DFT results

compound, system, theory, remark, stable charge with the Fermi level at the VBM of Al0.25Ga0.75N [e], stable charge with the Fermi level at the CBM of Al0.25Ga0.75N [e]
V_N near the Si₃N₄/Al₀.₂₅Ga₀.₇₅N interface on the polar faces of Al₀.₂₅Ga₀.₇₅N, "5.5 Å into amorphous Si₃N₄ from interface 1 (metal-polar Al₀.₂₅Ga₀.₇₅N(0001)/Si₃N₄), site bonded to 3 Si", r²SCAN, one site in one model; shallow levels aren't counted; the defect moves or rebonds away from this site, 1, -1